## h-BN (space group P6$_{3}$/mmc, #194), interstitial P
r2SCAN+rVV10 with HSE06 band edges results
zero phonon line (hole capture at charge -1): 2.87 eV
relaxation energy (hole capture at charge -1): 0.68 eV
mean phonon energy (hole capture at charge -1): 97 meV
lower bound on the Huang Rhys factor (hole capture at charge -1): 7.0
classical barrier to nonradiative capture (hole capture at charge -1): 1.77 eV
emission peak if radiative (hole capture at charge -1): 2.19 eV